DFT results

Calculations on Ir₂K₃O₉Zr (P6₃/mmc, #194) with r2SCAN meta-GGA yield a root-mean-square displacement of potassium along the c axis at 298 K of 0.128 Å, an rms thermal displacement of K atoms normal to the c axis at 298 K of 0.105 Å, a root-mean-square displacement of zirconium along the c axis at 298 K of 0.069 Å, an rms thermal displacement of Zr atoms normal to the c axis at 298 K of 0.067 Å, a root-mean-square displacement of iridium along the c axis at 298 K of 0.061 Å and an rms thermal displacement of Ir atoms normal to the c axis at 298 K of 0.059 Å.

Calculations on AtBa₂HO (C2/m, #12) with r²SCAN+rVV10 yield an rms displacement u_rms of Ba along [100] at T = 298 K of 0.120 Å, a b-axis RMS displacement of Ba at 298 K of 0.110 Å, a root-mean-square displacement of barium along the c axis at 298 K of 0.120 Å, an rms displacement u_rms of O along [100] at T = 298 K of 0.122 Å, a b-axis RMS displacement of O at 298 K of 0.119 Å and a root-mean-square displacement of oxygen along the c axis at 298 K of 0.123 Å.